First-principles data

| compound | system | theory | remark | thermodynamic charge-state transition energy (+2/+1) measured from the valence band top of amorphous In₂O₃ [eV] |
|---|---|---|---|---|
| an O vacancy with added S near the interface of amorphous HfO2 on amorphous In2O3 | 0.0 Å into the amorphous HfO2 from interface 1 | HISS | one site in one model; a metastable level in HSE06; the glass itself may hold the carrier; the same calculation in HSE06 missed its lab check | 2.76 |